When the vacancy–F complex (V_Ge–Fᵢ) in diamond-cubic germanium (#227) (at the measured lattice, charge -1, spin 1, about Cs symmetry, nucleus: Ge with 4 Ge at 2.45 to 2.48 Å, 6.68 Å from the atom with the most spin, mean of 2 alike) is calculated with r2SCAN on HSE06 geometries (remark: the ground state is unsure; probably depends on the cell's size; the isotropic part lacks core polarization), the isotropic ⁷³Ge hyperfine constant is -7.92 MHz and the anisotropic ⁷³Ge hyperfine coupling constant b (A∥ = a + 2b) is -0.54 MHz.